| compound | symmetry | system | theory | remark | result |
|---|---|---|---|---|---|
| Ba2 O6 Ti1 Zr1 | Fm-3m, cubic | (001)-plane biaxial strain: +1.5%, cell clamped out of plane | GGA-PBEsol | doubtful | hole mass (harmonic mean over directions) 1.223 m_e |
| ordered PbS0.375Se0.625 | Pm, monoclinic | +0.8% (001) biaxial strain | GGA-PBEsol | - | hole mass (harmonic mean over directions) 0.117 m_e |
| ZrGeSi2O8 | P2/m | -2% biaxial strain in the (100) plane | r²SCAN | - | hole mass (harmonic mean over directions) 1.713 m_e |
| paraelectric LiNbO3 | R-3c | at 12 GPa | GGA-PBE | doubtful | hole mass (harmonic mean over directions) 0.812 m_e |
| titanium orthosilicate (TiSiO4) | C2221, orthorhombic | - | r²SCAN+rVV10 | doubtful | hole mass (harmonic mean over directions) 1.758 m_e |
| kyanite (Al2SiO5) | - | +3% strain along [001], no Poisson relaxation | GGA-PBEsol | - | hole mass (harmonic mean over directions) 2.417 m_e; energy relative to the unstrained cell 8.224 meV/atom; uniaxial stress, positive in tension 9.753 GPa |
| Hf1 O8 Ti2 Zr1 | Pm, monoclinic | (001)-plane biaxial strain: +1.6%, cell clamped out of plane | GGA-PBE | doubtful | hole mass (harmonic mean over directions) 2.721 m_e |
| tricalcium tungstate (Ca3WO6) | P21/c, monoclinic | (001)-plane biaxial strain: +1.6%, cell clamped out of plane | GGA-PBE | doubtful | hole mass (harmonic mean over directions) 4.085 m_e; energy relative to the unstrained cell 5.536 meV/atom |
| SnCdSe2 | - | sheet | GGA-PBEsol | - | hole mass (harmonic mean over directions) 0.666 m_e |
| Lu1 O7 Sc1 Si2 | C2, monoclinic | -0.8% (010) biaxial strain | GGA-PBE | - | hole mass (harmonic mean over directions) 2.897 m_e; energy relative to the unstrained cell 1.293 meV/atom; mean in-plane stress, positive in tension -2.107 GPa |
| In4GaB3N8 | P3m1 | - | r²SCAN | - | hole mass (harmonic mean over directions) 0.333 m_e |
| Br4 In1 Li1 | P3m1, trigonal | - | r²SCAN+D4 | doubtful: the gap is so narrow that the bands may be inverted | hole mass (harmonic mean over directions) 2.191 m_e |